First-principles data

At the ωB97M-V/SMD//B3LYP-D4 level, the aqueous cleavage of the Si-N bond of Si(NH2)2(OH)-NHSiH3 (a cluster model of silicon nitride) by HF2⁻ (3 further explicit waters, etchant at 1 mol/L, associative path) (remark: this method missed its lab check) shows an electronic energy of the reactant complex relative to the separated reactants of -60.5 kJ/mol, an electronic energy of the first transition state relative to the separated reactants (Si-F forms) of -34.2 kJ/mol, an electronic energy of the first intermediate relative to the separated reactants (adduct) of -112.7 kJ/mol, an electronic energy of the second transition state relative to the separated reactants (H transfer) of -30.4 kJ/mol, an electronic energy of the second intermediate relative to the separated reactants (adduct) of -34.2 kJ/mol and an electronic energy of the third transition state relative to the separated reactants (H transfer) of -28.2 kJ/mol. According to RPBE//rev-vdW-DF2, deposition of solid Ru from gaseous RuO₄ and CH₃OH by RuO₄ + 4 CH₃OH → Ru + 4 HCHO + 4 H₂O, with all other species gaseous (remark: this method missed its lab check, putting depositions too far uphill) has an electronic reaction energy of -1.66 eV, a reaction free energy with each gas at 1 bar (200 °C) of -4.12 eV, a reaction free energy with each gas at 1 bar (300 °C) of -4.56 eV and a reaction free energy with each gas at 1 bar (400 °C) of -5.00 eV. At the DFT-LDA level, Al₀.₇₅Sc₀.₂₅N in the flat-layer P6_3/mmc-type hexagonal structure (planarity imposed), 12.5% of cation sites occupied by La (relaxed lattice parameters and positions (zero stress), one Al₃₀Sc₁₂La₆N₄₈ SQS, no configurational averaging) (remark: not checked against measurements) shows an energy relative to the wurtzite phase of 115.4 meV per formula unit. According to CCSD(T)//PBE0-D3(BJ), the gas-phase reaction SiH2Cl2 → SiHCl + HCl (remark: not checked against measurements) has an activation enthalpy at 298 K (one step) of 299.2 kJ/mol. At the r²SCAN ΔSCF on r²SCAN+rVV10 geometries level, a Si atom (in C6H15O3Si; bonded to H and 3 O) of reacted Si(OEt)4 (split into C6H15O3Si (on Si) and C2H5O (on Si)) on p(2×2) asymmetric-dimer reconstruction of clean Si(100) (coverage = 0.85/nm2) (remark: not checked against measurements; other products may be lower) shows a core-level Si 2p3/2 binding-energy shift (relative to Si bonded to 4 O in gaseous Si(OEt)4) of 0.68 eV, an initial-state part of the Si 2p3/2 shift (relative to Si bonded to 4 O in gaseous Si(OEt)4) of 2.23 eV and a final-state (screening) part of the Si 2p3/2 shift (relative to Si bonded to 4 O in gaseous Si(OEt)4) of -1.55 eV. At the HSE level, interstitial O near the interface of SiO2 on Si3N4 (1.9 Å into the amorphous SiO2 from interface 1, bonded to 2 Si at charge +2, bonded to 2 Si at charge -2) (remark: one site in one model; includes a wider rearrangement of the stack; the defect moves or rebonds away from this site; this method missed its lab check; includes rebonding) shows a mass-weighted displacement ΔQ between the charge states (0/-2) of 21.3 amu^½ Å. At the r²SCAN+rVV10 level, an adatom of Mo on the S face of free-standing Janus 2H-MoSSe monolayer (remark: the same atoms are lower as another defect; such values missed their lab check) shows a transition level above valence band (+1/0) of 1.10 eV, a transition level below conduction band (+1/0) of 0.56 eV, a transition level relative to the vacuum level (+1/0) of -4.78 eV, a transition level above valence band (0/-1) of 1.92 eV, a transition level below conduction band (0/-1) of -0.25 eV and a transition level relative to the vacuum level (0/-1) of -3.96 eV. According to PBEsol on HSE06 geometries, the model's only O atom bonded to two Hf, one Ga and one Zn in the amorphous HfO2 in a stack of a-HfO₂ on a-InGa₃Zn₂O₈ (remark: atoms' shifts narrowly missed their lab check; one small model of the interface; includes this model's interface dipole) has an initial-state O 1s binding-energy shift (relative to the mean line inside the amorphous InGa3Zn2O8) of -0.10 eV. At the r²SCAN+rVV10 level, a free-standing (111) film of 5 cation layers cut from monoclinic (P21/c) ZrO2 (with 1 H2O taken up on each face per 49 Å² cell) (remark: not checked against measurements) shows a change from the bulk in the spacing between cation layers 1 and 2 (counted from the surface, mean of both faces) of 0.2 % and a change from the bulk in the spacing between cation layers 2 and 3 (counted from the surface, mean of both faces) of 0.3 %. At the ωB97X-D3(BJ) level, gaseous TaF3⁺ (doublet, cation of: tantalum trifluoride) shows a Ta-F distance (center to ligand) of 1.810 Å and a F-Ta-F angle of 120 degrees. At the B2GP-PLYP-D3(BJ)//ωB97X-D3(BJ) level, the gas-phase ion-pair formation e⁻ + HfCpBr → HfBr⁺ + Cp⁻ + e⁻ (remark: not checked against measurements; a ground state's spin is unsure) shows a thermochemical threshold energy at 0 K of 9.84 eV. According to PBEsol (partly with r²SCAN force constants) + T-matrix and Boltzmann transport, the N_O defect in rutile tin(IV) oxide (q = -1, defect density 1×10²⁰ cm⁻³, without phonon-carrier scattering, orientational average) (remark: the same calculation in r2SCAN missed its lab check on dopants that give free carriers; the defect's scattering is probably a little low) has a lattice thermal conductivity at 200 K of 58.7 W/(m K), a lattice thermal conductivity at 400 K of 25.8 W/(m K) and a lattice thermal conductivity at 600 K of 16.4 W/(m K). According to DD-PBE0 on r²SCAN geometries, an extra Al atom in borophosphosilicate glass with three B and two P to 14 Si (charge +1, mean over cells) (remark: not checked against measurements; the glass is a bond-switching model) has a barrier to migrate 10 Å from its lowest site of 5.34 eV. According to HSE, an O atom (bonded to 3 Sn at 2.04 to 2.11 Å; 5.7 Å into the rutile SnO2 from the interface) in a stack of amorphous SiO2 on rutile SnO2(101) (remark: one small model of the interface) has an intrinsic-atomic-orbital (IAO) charge of O (ground state) of -0.89 e. According to ωB97X-D3(BJ), gaseous Si(OH)(OEt) (name: ethoxo(hydroxo)silicon) has a zero-point energy of 2.341 eV. At the r²SCAN-D4//ωB97X-D3(BJ) level, I⁻ formation from gaseous MoCl₂I by electron-induced ion-pair dissociation, leaving MoCl₂⁺ (remark: not checked against measurements) shows a thermochemical threshold energy at 0 K of 8.24 eV.